Task: estimate the DFT (LDA) result for the P21/c monoclinic phase of ZrO$_2$ with Pr dopants at 12.5% of cation sites and charge-neutralizing O vacancies at 3.12% of sites (stress-free, one quasi-random Zr28Pr4O62 cell) (remark: not checked against measurements).
Answer: smallest pseudocubic lattice constant 5.154 Å, middle pseudocubic lattice parameter 5.219 Å and pseudocubic long-axis length 5.286 Å